DFT results

symmetric Σ11(332) grain boundary with a [1-10] tilt axis in fcc Ir | DFT (r2SCAN) (remark: this method missed its lab check) | interfacial energy of the grain boundary 1.451 J/m2 | excess volume per unit area 0.28 Å
D513 Cu2Al3(11-20) under a thin melt-quenched TiN layer, layer loading 44 atoms per square nanometre, mean of 2 model structures, 142 Å² cell in plane | DFT (r2SCAN) (remark: not checked against measurements; a learned potential made the layer; so thin a layer can crystallize, which makes the result depend on the cell; a wider cell would probably scatter more) | share of surface-reflected electrons that conserve k∥ 0.43 | interband reflection fraction for electrons 0.31